According to DFT-r2SCAN, O interstitial in amorphous Ga-Zn-O (Ga:Zn = 1:5) (charge -2, as an oxide ion, with O bonded to Zn at 1.94 Å, Zn at 1.97 Å, Zn at 1.97 Å, Zn at 1.98 Å) (remark: a learned potential made the glass) has an ω_max of the defect (harmonic, host fixed) of 558 cm⁻¹ and a q_Bader of that O of -1.28 e. At the DFT-r2SCAN level, the O-site Cl dopant in amorphous InGaZnO (In/Ga/Zn = 5/1/3) (charge +1, as a chloride ion, with Cl bonded to Zn at 2.26 Å, Ga at 2.31 Å, In at 2.75 Å) (remark: a learned potential made the glass) shows an ω_max of the defect (harmonic, host fixed) of 336 cm⁻¹ and a q_Bader of that Cl of -0.66 e. At the DFT-r2SCAN level, interstitial F in amorphous In-Ga-Zn oxide (In:Ga:Zn = 1:3:2) (charge -1, as a fluoride ion, with F bonded to Zn at 1.96 Å, Ga at 1.98 Å) (remark: a learned potential made the glass) shows an ω_max of the defect (harmonic, host fixed) of 459 cm⁻¹ and a q_Bader of that F of -0.81 e. According to DFT-r2SCAN, interstitial F in a non-crystalline In-Ga-Zn mixed oxide (In:Ga:Zn = 1:1:2 by moles of metal) (charge -1, as a fluoride ion, with F bonded to In at 2.14 Å, In at 2.17 Å) (remark: a learned potential made the glass) has an ω_max of the defect (harmonic, host fixed) of 380 cm⁻¹ and a q_Bader of that F of -0.79 e. At the DFT-r2SCAN level, a substitutional fluorine impurity (F_O) in low-density (4.75 g cm⁻³) amorphous InGaZnO4 (charge +1, as a fluoride ion, with F bonded to Ga at 1.95 Å, Ga at 1.95 Å, Zn at 2.27 Å) (remark: a learned potential made the glass) shows an ω_max of the defect (harmonic, host fixed) of 407 cm⁻¹ and a q_Bader of that F of -0.78 e. At the DFT-r2SCAN level, Cl interstitial in amorphous In-Ga-O (In:Ga = 3:1) (charge -1, as a chloride ion, with Cl bonded to In at 2.56 Å, In at 2.63 Å) (remark: a learned potential made the glass) shows an ω_max of the defect (harmonic, host fixed) of 273 cm⁻¹ and a q_Bader of that Cl of -0.68 e. At the DFT-r2SCAN level, one added water molecule (whole or as two hydroxyls) in amorphous In-Ga oxide (In:Ga = 2:1) (charge 0, as two hydroxyls, with O bonded to Ga at 2.00 Å, In at 2.18 Å, In at 2.24 Å, and O bonded to In at 2.27 Å, In at 2.27 Å, In at 2.39 Å) (remark: a learned potential made the glass) shows an ω_max of the defect (harmonic, host fixed) of 3669 cm⁻¹ and an average Bader charge of those O atoms of -1.27 e. At the DFT-r2SCAN level, interstitial Cl in amorphous In-Ga-Zn oxide (In:Ga:Zn = 4:2:3) (charge -1, as a chloride ion, with Cl bonded to Zn at 2.39 Å, In at 2.78 Å, In at 2.82 Å) (remark: a learned potential made the glass) shows an ω_max of the defect (harmonic, host fixed) of 234 cm⁻¹ and a q_Bader of that Cl of -0.68 e. According to DFT-r2SCAN, the O-site F dopant in amorphous InGaZnO (In/Ga/Zn = 3/1/1) (charge -1, as a fluoride ion, with two electrons trapped near it, with F bonded to Ga at 1.98 Å, In at 2.17 Å, Zn at 2.33 Å) (remark: a learned potential made the glass; the ion has left its site, so it's more like an interstitial near a neutral vacancy; in a larger cell the conduction band may take its electrons) has an ω_max of the defect (harmonic, host fixed) of 432 cm⁻¹ and a q_Bader of that F of -0.80 e. At the DFT-r2SCAN level, N on O's site in amorphous In-Ga oxide (In:Ga = 1:5) (charge -1, as a nitride ion, with N bonded to Ga at 1.80 Å, Ga at 1.88 Å, Ga at 1.89 Å) (remark: a learned potential made the glass) shows an ω_max of the defect (harmonic, host fixed) of 890 cm⁻¹ and a q_Bader of that N of -1.63 e. At the DFT-r2SCAN level, the O-site N dopant in amorphous InGaZnO (In/Ga/Zn = 2/1/1) (charge -1, as a nitride ion, with N bonded to Ga at 1.85 Å, In at 2.04 Å, In at 2.08 Å) (remark: a learned potential made the glass) shows an ω_max of the defect (harmonic, host fixed) of 731 cm⁻¹ and a q_Bader of that N of -1.50 e. At the DFT-r2SCAN level, amorphous In2O3 containing an O_i defect (charge -2, as an oxide ion, with O bonded to In at 2.08 Å, In at 2.16 Å, In at 2.32 Å, In at 2.35 Å) (remark: a learned potential made the glass) shows an ω_max of the defect (harmonic, host fixed) of 547 cm⁻¹ and a q_Bader of that O of -1.30 e. At the DFT-r2SCAN level, interstitial F in amorphous In-Ga-Zn oxide (In:Ga:Zn = 5:1:6) (charge -1, as a fluoride ion, with F bonded to Zn at 2.20 Å, In at 2.21 Å, In at 2.26 Å) (remark: a learned potential made the glass) shows an ω_max of the defect (harmonic, host fixed) of 347 cm⁻¹ and a q_Bader of that F of -0.80 e. According to DFT-r2SCAN, O interstitial in amorphous In-Zn-O (In:Zn = 2:1) (charge -2, as an oxide ion, with O bonded to In at 2.06 Å, In at 2.14 Å, In at 2.20 Å) (remark: a learned potential made the glass) has an ω_max of the defect (harmonic, host fixed) of 572 cm⁻¹ and a q_Bader of that O of -1.26 e. According to DFT-r2SCAN, interstitial Cl in a non-crystalline In-Ga-Zn mixed oxide (In:Ga:Zn = 4:1:1 by moles of metal) (charge -1, as a chloride ion, with Cl bonded to Zn at 2.43 Å, In at 2.49 Å, In at 2.70 Å, In at 2.97 Å) (remark: a learned potential made the glass) has an ω_max of the defect (harmonic, host fixed) of 291 cm⁻¹ and a q_Bader of that Cl of -0.67 e. According to DFT-r2SCAN, O interstitial in amorphous In-Zn-O (In:Zn = 1:1) (charge -2, as an oxide ion, with O bonded to Zn at 1.94 Å, In at 2.18 Å, In at 2.39 Å, In at 2.47 Å) (remark: a learned potential made the glass) has an ω_max of the defect (harmonic, host fixed) of 495 cm⁻¹ and a q_Bader of that O of -1.30 e.